wurtzite GaN in P63mc, Cd on Ga's site next to a vacancy of Ga, net spin 0 μB at charge 0 and 1 μB at charge -1, in a metastable form at charge -1
functional: HISS
remark: the same atoms are lower as another defect; a lower electronic state was found; such barriers missed their lab check, and real ones can be far lower
classical capture barrier from the configuration-coordinate curves (electron capture at charge 0): 0.15 eV
Marcus capture barrier (electron capture at charge 0): 0.11 eV
Marcus capture barrier (hole capture at charge -1): 0.29 eV